First-principles data

Compound, Case, Theory, Shortest bond length Mg-O [Å], Longest bond length Mg-O [Å], Bond length Mg-N (to the adsorbate) [Å]
pristine MgO (100) facet, "surface Mg atom (bonded to 5 O, and to N of the adsorbate; 0.1 Å above the adsorbate-free surface's top heavy atom; one of 2 alike) beside intact adsorbed N2H4, surface coverage 0.71 nm⁻²", r²SCAN+rVV10, 2.10, 2.17, 2.37